Q: What does r2SCAN+rVV10 give for TcHICl6 [No. 1]?
A: The Tc-site V_zz is 6.18 ×10²¹ V/m², the η_Q(Tc) is 0.06, the absolute value of eQV_zz/h at the technetium nucleus is 19.3 MHz, the highest nuclear quadrupole resonance frequency of technetium is 3.21 MHz, the H-site V_zz is 1.04 ×10²¹ V/m² and the η_Q(H) is 0.16.

Q: What does r2SCAN+U give for Ba2MnZrO6 [No. 225]?
A: The slope of E_g versus pressure is 46.7 meV/GPa, the calculated band gap volume deformation potential is -7.94 eV, the calculated change in the smallest direct energy gap per unit volumetric strain is -7.94 eV, the logarithmic volume derivative of the magnetic moment is 0.60 and the bulk modulus of elasticity is 170 GPa.

Q: What does HSE06 give for C13H17ClN2O3S [No. 2]?
A: The calculated smallest direct band-gap energy E_g,dir is 3.15 eV and the calculated band gap including spin-orbit coupling is 3.11 eV.

Q: What does r2SCAN give for CoPd3 [No. 123]?
A: The ω_p is 6.53 eV, the v_F,rms is 5.00 ×10⁵ m/s, the bulk resistivity × electron mean free path is 6.94 ×10⁻¹⁶ Ω m², the smallest principal plasma frequency is 5.46 eV, the maximum plasma energy ħω_p is 7.00 eV and the product of resistivity and electron mean free path along the most favourable axis is 5.69 ×10⁻¹⁶ Ω m².

Q: What does r2SCAN + SOC give for CaLa2GeO6 [No. 148]?
A: The valence-band spin splitting Δ_v is 0.00 meV, the linear-in-k valence-band spin-splitting parameter is 0.00 eV Å, the CB spin splitting is 0.00 meV and the coefficient α of the linear-in-k spin splitting in the conduction band is 0.00 eV Å.

Task: estimate the r2SCAN+rVV10 result for ordered Mg0.5Cd0.5Se [No. 31].
Answer: E(VB) − E(VB−1) 0.11 eV

Q: What does r2SCAN give for Sc2Mg3Ru [No. 123]?
A: The minimum scandium–ruthenium bond distance d_min is 2.75 Å and the first-neighbor distance r(Mg–Mg) is 3.11 Å.

Q: What does r2SCAN+rVV10 give for Ba3Al2Bi4 [C2/c]?
A: The bulk modulus of elasticity is 31.7 GPa.

Task: estimate the r2SCAN result for PrCo2As2 [No. 139].
Answer: average net Bader charge per Pr atom 1.56 e, average net Bader charge per Co atom -0.01 e and average net Bader charge per As atom -0.77 e

Task: estimate the r2SCAN result for CsCuC2 [No. 131].
Answer: ΔE_hull 265 meV atom⁻¹, cohesive energy 4.73 eV per atom and mass density 3.27 g/cm^3

Q: What does HSE06 give for NiPdPtSn [No. 129]?
A: The calculated VBM–CBM gap is 0.0 eV.

Task: estimate the r2SCAN result for ScMo2Al [No. 99].
Answer: Re ε_r at 633 nm wavelength 8.4 and ε″(633 nm) 33

Q: What does r2SCAN give for BaCuPaS4 [No. 11]?
A: The density-of-states mass of conduction electrons is 16 mₑ, the effective density of states at the conduction band edge at 300 K is 1.7e+21 cm⁻³, the gap to the next-higher conduction band is 0.00 eV, the hole mass is 0.74 mₑ, the hole density-of-states effective mass is 2.2 mₑ and the effective density of states in the valence band at 300 K is 7.9e+19 cm⁻³.

Task: estimate the r2SCAN result for RhPtAl2 [No. 123].
Answer: average net Bader charge per Rh atom -1.99 e, average net Bader charge per Pt atom -2.23 e and average net Bader charge per Al atom 2.11 e

Q: What does r2SCAN give for CoMn2N2 [No. 139]?
A: The total magnetic moment per atom is 0.0 μB/atom.

Q: What does r2SCAN+rVV10 give for CsRbIn2Cl4 [No. 10]?
A: The 5p-projected electron count per In site in the occupied bands is 0.7, the 3p-projected electron count per Cl site in the occupied bands is 5.6 and the band center ε_3p − E_VBM of occupied Cl states is -2.47 eV.